Task: estimate the r2SCAN+rVV10 result for a C atom (in C9H24HfN3; bonded to 2 H, N and C; one of 3 alike) of the adsorbed product of the step Si-H* + Hf(NEtMe)4 → Si-Hf(NEtMe)3* + HNEtMe on (111) face of silicon whose topmost atoms each carry a single hydrogen atom (surface coverage 0.87 nm⁻²) (remark: the product may have lower forms).
Answer: shortest bond length C-H 1.09 Å, longest bond length C-H 1.10 Å, bond length C-N 1.45 Å, bond length C-C 1.53 Å and height above the adsorbate-free surface's top heavy atom 4.6 Å

Q: What does r2SCAN+rVV10 give for a full inhibitor layer of imidazole (bound by imidazole → imidazole*) on non-crystalline SiO<sub>2</sub> with 4.1 surface OH groups per square nanometer (inhibitor coverage 4.8 nm⁻² (molecules), 1.45 nm² cell) (remark: one patch of a glass that a learned potential made; the slab has a lower form; this layer may not form)?
A: The highest occupied level of the slab (relative to vacuum) is -5.79 eV and the lowest unoccupied level of the slab (relative to vacuum) is -1.18 eV.

Task: estimate the HSE06 result for V_O in a-InGaZnO<sub>4</sub> (cooling rate 3 K/ps) (remark: a learned potential made the glass; not checked against measurements; the RPA puts such levels lower in energy; some of its traps are shallow in r2SCAN, and may ionise in a larger cell).
Answer: standard deviation over samples of the transition level (+2/0, between each charge's most stable site) 0.18 eV

Q: What does r²SCAN give for an O atom (bonded to 3 Ga; 2.34 Å from the defect) at interstitial H (charge -1; as a hydroxyl; nearest metals Ga at 2.3 Å, Ga at 2.4 Å, Ga at 2.4 Å, Ga at 2.9 Å and Ga at 3.0 Å) in gallium zinc oxide (amorphous, 5 Ga per 1 Zn) (remark: such values missed their lab check; a learned potential made the glass; metals trap two of the electrons, and in HSE06 such forms are almost never as stable as charge +1)?
A: The quadrupole coupling C_Q of ¹⁷O is 5.64 MHz and the field-gradient asymmetry η is 0.47.

Task: estimate the r²SCAN result for an O atom (bonded to 3 Ga and 1 Zn; 2.79 Å from the defect) at an O vacancy (charge 0; the missing O was bonded to 1 In and 2 Ga; nearest metals In at 1.1 Å, Ga at 1.5 Å, Ga at 3.2 Å, Ga at 3.3 Å and Ga at 3.4 Å) in amorphous In-Ga-Zn oxide (In:Ga:Zn = 1:4:1) (remark: not checked against measurements; a learned potential made the glass; includes a lasting rearrangement of the glass; with the core hole its sign may differ).
Answer: initial-state O 1s binding-energy shift (relative to its element's mean in the defect-free film) 0.53 eV and initial-state O 1s binding-energy shift (relative to the same atom without the defect) -0.05 eV

Task: estimate the r2SCAN+rVV10 result for a polar o-phase (Pca21) HfO<sub>2</sub> (011) film with 8 layers of metal ions and vacuum on both sides (polar axis along c, under -1.5% biaxial strain, 1 OH⁻ adsorbed on the positive surface and 1 H⁺ on the negative surface per 36 Å² cell) (remark: not checked against measurements).
Answer: spacing between cation layers 7 and 8 (counted from the polarization's positive face) 1.649 Å

Q: What does PBEsol ΔSCF on r2SCAN+rVV10 geometries give for a surface O atom (bonded to H and 2 Al, and to Zr of the adsorbate; donating 2 H bonds to O; 0.1 Å above the adsorbate-free surface's top heavy atom) beside intact adsorbed Zr(NEtMe)4 on hydroxylated α-Al<sub>2</sub>O<sub>3</sub>(0001) termination with 15.3 μ-OH/nm² (surface coverage 0.73 nm⁻²) (remark: its lab check passed, but had no case like this)?
A: The core-level O 1s binding energy (from the vacuum level of the adsorbate-free surface, calibrated to one measured line) is 535.42 eV and the core-level O 1s binding-energy shift (relative to the substrate's own line) is 1.08 eV.

Task: estimate the one-shot HSE06 on r2SCAN+rVV10 orbitals and geometries result for a substrate-free Hf<sub>0.5</sub>Zr<sub>0.5</sub>O<sub>2</sub> film 8 cation layers thick, cut parallel to the (100) plane of the tetragonal P42/nmc crystal (indexed using lattice parameters 3.6, 3.6 and 5.2 Å, alternating planes of hafnium and zirconium, uptake of 3 H<sub>2</sub>O per 37 Å² cell on each face) (remark: not checked against measurements; it may have no barrier to the lower form; some molecules are loosely bound and turn easily; sensitive to the arrangement of H; only metastable; the k-mesh can miss a band edge).
Answer: ionisation energy (mean of both faces) 7.29 eV, electron affinity (mean of both faces) 1.38 eV and theoretical band gap (counting any surface states) 5.9 eV

Q: What does r2SCAN+rVV10 give for Sc/Nb co-substituted Pca2₁ ZrO<sub>2</sub> (Sc on 6.25% of cation sites, Nb on 6.25% of cation sites) (zero stress, single Zr<sub>28</sub>Sc<sub>2</sub>Nb<sub>2</sub>O<sub>64</sub> SQS, homogeneous polarization switching via the tetragonal phase) (remark: this method missed its lab check; real films switch at far lower fields)?
A: The intrinsic coercive field from the path's steepest slope (forward) is 9.9 MV/cm and the intrinsic coercive field from the path's steepest slope (backward) is 10.3 MV/cm.

Q: What does scalar-relativistic LDA give for the isolated neutral Pd–I diatomic system (lowest electronic state found, head-on collision, vs. center-of-mass energy) (remark: not checked against measurements)?
A: The distance of closest approach (at 1 eV) is 1.893 Å, the distance of closest approach (at 3 eV) is 1.822 Å, the distance of closest approach (at 10 eV) is 1.670 Å, the distance of closest approach (at 30 eV) is 1.471 Å, the distance of closest approach (at 100 eV) is 1.217 Å and the distance of closest approach (at 300 eV) is 0.977 Å.

Task: estimate the scalar-relativistic PBE0 result for the isolated neutral N–In diatomic system (lowest electronic state found, head-on collision, vs. center-of-mass energy) (remark: not checked against measurements).
Answer: distance of closest approach (at 1000 eV) 0.4441 Å and distance of closest approach (at 3000 eV) 0.2852 Å

Q: What does PBEsol + Landauer transport give for the (301)[010] symmetric tilt grain boundary in C11b MoSi2 (remark: the same calculation in r2SCAN missed its lab check on pure metals' clean boundaries; sensitive to the cell, as the crystal has few channels; may not be converged)?
A: The specific resistance is 11.8 fΩ m², the mean electron reflection probability is 59.5 % and the Landauer conductance per area is 0.05039 ×10¹⁵ S/m².